DFT results

Ag1 As2 Ga1 Li4 Se1 (Cccm) | hybrid DFT (HSE06) | computed min. direct gap: 1.59 eV | computed fundamental gap including spin–orbit effects: 1.43 eV | density: 4.31 g/cm^3 | decomposition energy ΔE<sub>d</sub> (compound minus competing phases): 48 meV atom⁻¹
Cs1 Gd2 O4 Rb1 (Pmmn) | hybrid DFT (HSE06) | computed min. direct gap: 4.74 eV | computed fundamental gap including spin–orbit effects: 4.67 eV
W3TeSe5 (Cm) | r2SCAN+rVV10 | computed min. direct gap: 1.28 eV
Rb2ZnH4 (Pnma) | hybrid DFT (HSE06) | computed min. direct gap: 5.23 eV | computed fundamental gap including spin–orbit effects: 5.19 eV
RbY2AsTe2 (P-3m1) | hybrid DFT (HSE06) | computed min. direct gap: 1.80 eV | computed fundamental gap including spin–orbit effects: 0.37 eV
Ga2 N4 Sn1 Zn1 (Pmn2<sub>1</sub>) | hybrid DFT (HSE06) | computed min. direct gap: 2.08 eV | computed fundamental gap including spin–orbit effects: 2.08 eV
Hf1 O10 Sr4 Ti2 (Cmce) | hybrid DFT (HSE06) | computed min. direct gap: 3.48 eV | computed fundamental gap including spin–orbit effects: 3.40 eV | density: 5.87 g/cm^3 | decomposition energy ΔE<sub>d</sub> (compound minus competing phases): 13 meV atom⁻¹
vanadium dioxyfluoride (VO<sub>2</sub>F) (P3<sub>1</sub>21) | r2SCAN+U | computed min. direct gap: 1.87 eV
Au2 Ba1 O4 (I4<sub>1</sub>/a) | hybrid DFT (HSE06) | computed min. direct gap: 3.19 eV | computed fundamental gap including spin–orbit effects: 3.09 eV | density: 9.23 g/cm^3 | decomposition energy ΔE<sub>d</sub> (compound minus competing phases): -183 meV atom⁻¹
Li2AlHO2 (P-3m1) | hybrid DFT (HSE06) | computed min. direct gap: 6.64 eV
O6 Sn2 Zr1 (P-31m) | hybrid DFT (HSE06) | computed min. direct gap: 5.02 eV | computed fundamental gap including spin–orbit effects: 5.02 eV
inverse spinel magnesium orthotitanate (Imma) | hybrid DFT (HSE06) | computed min. direct gap: 4.48 eV | density: 3.57 g/cm^3 | decomposition energy ΔE<sub>d</sub> (compound minus competing phases): 22 meV atom⁻¹ [observed: Mg2TiO4 (Fd-3m): density 3.52 g/cm³ (single crystal, synthetic octahedral crystals, specific gravity)]
Cu1 Ga2 H1 O4 (P1) | hybrid DFT (HSE06) | computed min. direct gap: 2.50 eV
Ag2 O5 Si2 (Ccc2) | hybrid DFT (HSE06) | computed min. direct gap: 3.25 eV | computed fundamental gap including spin–orbit effects: 2.77 eV
BeAlVO4 (Pnma) | hybrid DFT (HSE06) | computed min. direct gap: 2.69 eV
H3 Na1 O4 Si1 (P2<sub>1</sub>3) | hybrid DFT (HSE06) | computed min. direct gap: 6.62 eV
Ga1 Rb1 S2 (C2/c) | hybrid DFT (HSE06) | computed min. direct gap: 3.85 eV
aragonite-type barium carbonate | hybrid DFT (HSE06) | computed min. direct gap: 6.27 eV
magnesium orthosilicate (Mg<sub>2</sub>SiO<sub>4</sub>) (Imma) | hybrid DFT (HSE06) | computed min. direct gap: 6.27 eV | density: 3.44 g/cm^3 | decomposition energy ΔE<sub>d</sub> (compound minus competing phases): 58 meV atom⁻¹ [observed: Mg2SiO4 (Pnma): density 3.2 g/cm³ (theoretical density); Mg2SiO4 (forsterite, Pnma): band gap 8.7 eV (300 K, normal-incidence specular reflectance)]
F8 Na1 O4 Rb4 V1 W1 (P2<sub>1</sub>/m) | hybrid DFT (HSE06) | computed min. direct gap: 4.72 eV | computed fundamental gap including spin–orbit effects: 4.65 eV
RbTa2O5F (I-4m2) | hybrid DFT (HSE06) | computed min. direct gap: 5.47 eV
O3 Pb1 Tc1 (C222<sub>1</sub>) | hybrid DFT (HSE06) | computed min. direct gap: 2.80 eV
IrAsSe (P21) | hybrid DFT (HSE06) | computed min. direct gap: 1.79 eV | computed fundamental gap including spin–orbit effects: 1.66 eV
Mg32 S6 Se25 Te1 (P-6m2) | hybrid DFT (HSE06) | computed min. direct gap: 3.33 eV